{"compound": "Si₀.₅Ge₀.₅(100)-(2×1):H with one H per dimer atom", "system": "C atom (in C2H5; bonded to 2 H and C, and to Si of the surface) of reacted C2H4 (turned into C2H5 (with H from the slab, on Si)), coverage 0.82 per nm²", "method": "PBEsol ΔSCF on r2SCAN+rVV10 geometries", "remark": "one random arrangement of the alloy; other products may be lower", "binding energy Eb of the carbon 1s level with respect to the vacuum level of the surface without adsorbates (calibrated to one measured line) [eV]": 288.83}
{"compound": "Cu at the Σ3 (112)[1-10] symmetric tilt grain boundary (coherent twin) in bcc Mo", "system": "substituting for Mo, 1.37 solute atoms per nm²", "method": "PBEsol + Landauer transport", "remark": "the same calculation in r2SCAN missed its lab check on pure metals' clean boundaries; may not be converged", "RA_doped − RA_clean [fΩ m²]": 0.047, "RA product [fΩ m²]": 0.695, "average probability of electron reflection [%]": 46.3, "area-normalised Landauer conductance, G/A [×10¹⁵ S/m²]": 0.6660}
{"compound": "aqueous-phase Si–O bond cleavage by H2O, aided by H₃PO₄, in the SiO_xN_y model cluster Si(NH₂)₂(OH)-OSiH₃", "system": "3 further explicit waters, etchant at 1 mol/L, associative path", "method": "B3LYP-D4/C-PCM", "remark": "this method missed its lab check; probably overstates the barrier, as another protonated group would leave first", "Gibbs free energy increase at 25 °C between the two points that define the ωB97M-V barrier [kJ/mol]": 68.1}
{"compound": "Sr₂Rh", "space_group": "Fm3̄m", "system": "r2SCAN structure", "method": "LAK", "remark": "the lattice has imaginary phonons at 295 K in one or more functionals", "vF (Fermi-surface average) [×10⁵ m/s]": 3.59}
{"compound": "TiSi", "space_group": "Pnma", "system": "free-standing 0.59 nm diameter [100] nanowire, 12 atoms per repeat, as Ti6Si6", "method": "RPBE on rescaled r2SCAN geometries", "remark": "this method missed its lab check on elements' work functions; partly reconstructed from the ideal cut; counted from a Fermi level inside its gap", "work function Φ [eV]": 3.61}
{"compound": "Si at the Σ5 (001) twist GB in fcc Ir", "system": "one solute atom per 0.74 nm²", "method": "DFT (PBEsol)", "remark": "the same calculation in r2SCAN missed its lab check", "energy change on moving the solute from a substitutional site in bulk Ir to the most stable segregation site [eV]": -0.77}
{"compound": "Rh₆Sn₅B₂", "space_group": "P6̄2m", "system": "r2SCAN structure", "method": "LAK", "ρλ along the a axis at constant λ [×10⁻¹⁶ Ω m²]": 26.5, "ρλ along the c axis at constant λ [×10⁻¹⁶ Ω m²]": 20.1, "resistivity scaling figure of merit ρλ (constant-λ approximation, from orientation-averaged σ) [×10⁻¹⁶ Ω m²]": 23.9}
{"compound": "amorphous GeSe", "method": "r2SCAN+rVV10", "remark": "a learned potential made the glass", "density (ρ) [g/cc]": 4.72}
{"compound": "a-InGaZnO₄ (low density, 5.53 g/cc)", "system": "Zn atom (bonded to 4 O; 3.62 Å from the defect) at an O vacancy (charge +2; the missing O was bonded to 1 In, 2 Ga and 1 Zn; nearest metals In at 2.4 Å, Ga at 2.5 Å, Zn at 2.5 Å, Ga at 2.7 Å and Ga at 3.3 Å)", "method": "DFT (r2SCAN)", "remark": "such values missed their lab check; a learned potential made the glass", "nuclear quadrupole coupling constant C_Q of ⁶⁷Zn [MHz]": -23.0, "quadrupole asymmetry parameter η": 0.50}
{"compound": "amorphous In-Ga-Zn oxide (In:Ga:Zn = 5:1:6)", "system": "O atom (neighbours Zn at 1.91 Å (which has 4 O), In at 2.06 Å (5 O), In at 2.20 Å (6 O), Zn at 2.26 Å (5 O)), defect-free, quenched sample 2, 1 eV broadening, energy scale calibrated to ZnO's measured peak", "method": "LAK with a full core hole on r2SCAN geometries", "remark": "such values missed their lab check; a learned potential made the glass", "oxygen K-edge photoabsorption onset (defined by σ reaching 0.25 Mb) [eV]": 531.28, "O K-edge absorption centroid position in the 528–548 eV window [eV]": 538.56, "energy of the 1st of 3 peaks in the oxygen K-edge X-ray absorption spectrum [eV]": 534.7, "absorption peak position E_peak at the O K edge (peak 2 of 3) [eV]": 537.8, "E_peak (O K-edge absorption, peak 3 of 3) [eV]": 540.7}
{"compound": "formation of [YF₃(OH)(H₂O)₂]⁻ from aqueous [YF₃(H₂O)₄] with release of H₂O and H⁺", "method": "ωB97M-V/SMD//B3LYP-D4 with no outer waters and a literature proton hydration energy", "remark": "this method missed its lab check; the method's mean absolute error on like measurements is 4.1 log units", "ionisation constant pKa at 25 °C": 10.1, "standard free energy of reaction (ΔG°_r, 25 °C) [kJ/mol]": 57.8}
{"compound": "amorphous Ga-Zn oxide (Ga:Zn = 1:5)", "system": "Ga atom (bonded to 4 O at 1.81 to 1.91 Å), defect-free, quenched sample 1", "method": "DFT (r2SCAN)", "remark": "such values missed their lab check; a learned potential made the glass", "gallium-71 quadrupolar coupling C_Q [MHz]": 14.4, "quadrupole asymmetry parameter η": 0.25}
{"compound": "bare W(110)", "system": "pentakis(dimethylamido)tantalum adsorbed, 1.13 nm² cell", "method": "r2SCAN+rVV10", "remark": "the adsorbed molecule has a nearly broken bond", "nearest-neighbor distance from the molecule's N to surface W [Å]": 2.20, "nearest-neighbor distance from the molecule's Ta to surface W [Å]": 2.96, "nearest-neighbor distance from the molecule's C to surface W [Å]": 2.66, "maximum relative elongation of the molecule's Ta–N bonds on adsorption [%]": 24, "adsorbate net charge from Bader analysis [e]": -0.85}
{"compound": "the gas-phase dissociative electron attachment e⁻ + Zn(OH)(iPr-amd) → Zn(iPr-amd) + OH⁻", "system": "iPr-amd: N,N'-diisopropylacetamidinato", "method": "PBE0-D3(BJ)//ωB97X-D3(BJ)", "remark": "not checked against measurements", "0 K thermochemical threshold energy [eV]": 2.56}
{"compound": "anatase TiO₂ supercell of 8 formula units with 2 Sc and 2 Sb substituting for Ti", "system": "lowest arrangement found, stress-free, space group P2221, the ideal anatase cell's axes a ≤ b, single domain at 0 K and fixed strain", "method": "r2SCAN+rVV10 with PBEsol's Born charges and ε∞", "remark": "this method missed its lab check", "b-axis large-signal dielectric constant κ for a ±1 MV/cm field swing": 19.8, "induced polarisation along the b axis at 1 MV/cm [μC/cm²]": 1.66, "energy stored per unit volume in a 1 MV/cm field parallel to b [J/cm³]": 0.83}
{"compound": "isolated neutral Na–Ag diatomic system", "system": "lowest electronic state found, the interaction energy over the bare nuclei's repulsion", "method": "scalar-relativistic r2SCAN", "remark": "not checked against measurements", "screening function Φ(R = 1.1 Å)": 0.00854, "screening function Φ(R = 1.2 Å)": 0.00591, "screening function Φ(R = 1.3 Å)": 0.00405, "screening function Φ(R = 1.4 Å)": 0.00275, "screening function Φ(R = 1.5 Å)": 0.00185, "screening function Φ(R = 1.6 Å)": 0.00121}
{"compound": "Sc₃Ni₂Si₃", "space_group": "Cmcm", "system": "r2SCAN structure, axes a < b < c", "method": "LAK", "G/A (ballistic) across (111) [×10¹⁵ S/m²]": 0.293}
{"compound": "the Al adatom on Al-terminated C2/m CuAl(11-1)", "system": "top atoms shifted to the lowest form found in the cut's own cell, cell with β = 125°", "method": "r2SCAN + transition-state theory with r2SCAN vibrations", "remark": "this method missed its lab check on pure metals' adatoms; a lower path may exist; another, rearranged cut of this plane is lower; this form of the face wouldn't be stable in equilibrium", "log10 of the single-defect diffusivity transverse to [11̄0] in cm² s⁻¹ at 300 °C": -9.4}
{"compound": "stack of two oppositely oriented HfS₂ monolayers halfway between the AbC AcB and AbC BaC arrangements", "system": "sites lettered from the bottom, anions in capitals, in an applied vertical field D/ε0, positive upward, atoms held fixed", "method": "r2SCAN+rVV10", "remark": "not checked against measurements", "stacking energy with respect to AbC AcB at -2 V/nm [meV per unit cell]": 11.32, "stacking energy with respect to AbC AcB at -1 V/nm [meV per unit cell]": 11.57, "stacking energy with respect to AbC AcB at -0.4 V/nm [meV per unit cell]": 11.70, "stacking energy with respect to AbC AcB at 0 V/nm [meV per unit cell]": 11.79, "stacking energy with respect to AbC AcB at 0.4 V/nm [meV per unit cell]": 11.87, "stacking energy with respect to AbC AcB at 1 V/nm [meV per unit cell]": 11.98}
{"compound": "6-atom Al nanocluster on adsorbate-free beta-Mo₂N(001)", "system": "lowest form found, unreacted with the surface", "method": "r2SCAN+rVV10", "remark": "this method missed its lab check; the slab's magnetism may be an artefact", "per-atom dissociation energy of the supported cluster into isolated adatoms [eV]": 0.23, "adatom detachment energy (one atom, final state an isolated adatom) [eV]": 0.21, "ΔE per atom relative to bulk metal [eV]": -0.56, "cohesive energy per atom of the adsorbed cluster, including its bonding to the surface, vs. free atoms (positive = bound) [eV]": 4.30, "energy cost of dividing into two surface-bound clusters with 4 and 2 atoms [eV]": 0.38, "energy cost of dividing into two surface-bound clusters with 3 and 3 atoms [eV]": 0.14}
{"compound": "bare ruthenium(0001)", "system": "reaction RuO4 → RuO3* + O* at a full inhibitor layer of bis(dimethylamino)dimethylsilane (bound by SiMe2(NMe2)2 → SiC6H17N2* + ½ H2; 1.9 per nm²), 1.57 nm² cell", "method": "r2SCAN+rVV10", "remark": "not checked against measurements; from a constrained structure, not a true saddle; the inhibitors move aside, over an unknown barrier", "apparent barrier (transition state vs. separated reactants) [eV]": -4.30, "change in transition-state energy on inhibition, inhibited minus uninhibited, most favourable site on each surface [eV]": 0.96}
{"compound": "VSi₂", "space_group": "P6₂22", "system": "randomly placed Si atoms on V sites, 5.8 per 100 lattice sites, or 17% of the V sites", "method": "DFT (PBEsol)", "typical dNN(V–V) [Å]": 3.08, "typical separation of V from its nearest Si neighbour [Å]": 2.48, "typical dNN(Si–Si) [Å]": 2.46}
{"compound": "aqueous Si(NH₂)₃-NHSi(CH₃)₃ + HF₂⁻ reaction (Si–N cleavage, SiCN cluster model)", "system": "3 further explicit waters, etchant at 1 mol/L, associative path", "method": "ωB97M-V/SMD//B3LYP-D4", "remark": "this method missed its lab check; in ωB97M-V/SMD it lies below a neighboring minimum, so is no barrier from that side", "relative Gibbs energy of TS2 (hydrogen transfer, 25 °C, separated reactants as zero) [kJ/mol]": 19.4}
{"compound": "non-crystalline In–Ga–Zn oxide with [In]:[Ga]:[Zn] = 1:2:1", "system": "O atom (bonded to 2 Ga and 1 Zn at 1.82 to 2.00 Å), defect-free, quenched sample 4", "method": "LAK on r2SCAN geometries", "remark": "such values missed their lab check; a learned potential made the glass", "nuclear quadrupole coupling constant C_Q of ¹⁷O [MHz]": 4.78}
{"compound": "lone Au ad-atom on Co(0001)", "method": "transition-state theory on r2SCAN+rVV10 with RPBE's prefactor", "remark": "this method missed its lab check on barriers; only a scale, as the barrier is under 3 kT", "adatom hop rate per path along the easy diffusion direction at 100 °C [s⁻¹]": 5.3e+10, "adatom hop rate per path along the easy diffusion direction at 250 °C [s⁻¹]": 1.2e+11, "adatom hop rate per path along the easy diffusion direction at 400 °C [s⁻¹]": 1.9e+11}
{"compound": "gaseous WO(OH)2", "system": "name: dihydroxooxotungsten", "method": "ωB97X-D3(BJ)", "Hirshfeld charge on W [e]": 0.53, "Hirshfeld charge of the lone O atom attached to the central W atom [e]": -0.34, "Hirshfeld partial charge of each hydroxide ligand [e]": -0.10}
{"compound": "3C-SiC", "system": "substitutional lead impurity at the silicon site, neutral", "method": "HSE06 (partly with r2SCAN force constants) + T-matrix and Boltzmann transport", "remark": "the same calculation in r2SCAN missed its lab check; from a small supercell, whose images affect the defect strongly", "n_defect for a 10% reduction in κL at 300 K [cm⁻³]": 1.6e+18, "n_defect for a 50% reduction in κL at 300 K [cm⁻³]": 3.7e+19}
{"compound": "the gas-phase dissociative electron attachment e⁻ + SnMe3(CF3) → SnMe3⁻ + CF3", "method": "B2GP-PLYP-D3(BJ)//ωB97X-D3(BJ)", "remark": "not checked against measurements", "0 K thermochemical threshold energy [eV]": 1.44}
{"compound": "gaseous Rh(acac)2⁻", "system": "singlet, anion of: bis(acetylacetonato)rhodium", "method": "ωB97X-D3(BJ)", "zero point energy (ZPE) [eV]": 6.158}
{"compound": "zinc-blende BAs", "system": "substitutional nitrogen impurity at the arsenic site", "method": "hybrid DFT (HSE06)", "remark": "a charge may not be stable", "highest stable charge q [e]": 0.00, "lowest charge state that is stable [e]": -1}
{"compound": "amorphous InZnO_x (In/Zn = 1/3)", "system": "Zn atom (bonded to 4 O; 3.45 Å from the defect) at interstitial H (charge -1; as a hydroxyl; nearest metals Zn at 2.4 Å, Zn at 2.4 Å, In at 2.5 Å, In at 2.6 Å and Zn at 3.4 Å)", "method": "HSE06 on r2SCAN geometries", "remark": "such values missed their lab check; a learned potential made the glass; it may ionize in a larger cell; metals trap two of the electrons, and in HSE06 such forms are almost never as stable as charge +1", "nuclear quadrupole coupling constant C_Q of ⁶⁷Zn [MHz]": 18.1}
{"compound": "amorphous InZnO_x (In/Zn = 5/1)", "system": "O atom (bonded to 1 In and 2 Zn; 3.18 Å from the defect) at an O vacancy (charge 0; the missing O was bonded to 1 In and 2 Zn; nearest metals In at 1.7 Å, Zn at 1.7 Å, Zn at 2.6 Å, In at 3.5 Å and In at 3.6 Å)", "method": "DFT (r2SCAN)", "remark": "such values missed their lab check; a learned potential made the glass", "nuclear quadrupole coupling constant C_Q of ¹⁷O [MHz]": 4.27, "quadrupole asymmetry parameter η": 0.21}